Computed values

- LiNiF$_{3}$ (Pnma, #62): DFT-r2SCAN volume 10 A^3/atom
- ZrVCl$_{6}$ (P$\bar{3}$1c, #163): r²SCAN+U+rVV10 volume 25 A^3/atom
- LuPd$_{2}$Al (Fm$\bar{3}$m, #225): DFT-PBE volume 18 A^3/atom
- KAg(CO$_{3}$)F (Pmc2$_{1}$, #26): DFT-PBEsol volume 15 A^3/atom
- TaRhGe (Pnma): DFT-r2SCAN volume 15 A^3/atom
- HoO(OH) (Pmn21): r²SCAN+rVV10 volume 10 A^3/atom
- Mn$_{6}$Au$_{2}$Sn (Cmcm, #63): DFT-r2SCAN volume 16 A^3/atom
- KPd4P2 (Cmmm): r²SCAN+rVV10 volume 19 A^3/atom